crystal	symmetry	case	functional	remark	hole effective mass m_h* harmonically averaged over directions [m_e]	observed
zinc-blende GaN	No. 216	+3% (110) biaxial strain	PBE	-	0.321	unstrained GaN (phase not stated): hole mass 0.6 m_e (4 K)
phenacite-type Ge3N4	-	-	PBEsol	-	5.834	-
24R-SiC	No. 160	+1.5% strain along the [11-20] axis, no transverse cell relaxation	GFN1-xTB (tight binding)	-	0.844	unstrained SiC (4H, P63mc): hole mass 1 m_e (300 K)
PbTiO3	Amm2	-	LDA	-	0.423	-
aluminum gallium magnesium oxide (AlGaMgO4)	No. 160	-	PBE	-	0.974	-
lead zinc oxide (PbZnO2)	No. 99	uniaxially strained by +1.2% along [110]	rev-vdW-DF2	doubtful	0.865	-
gallium oxide (Ga2O3)	No. 206	-	r2SCAN	doubtful	1.924	-
ScInGaN3	P3m1	-2.4% biaxial strain in the (10-10) plane	WC	doubtful	0.668	-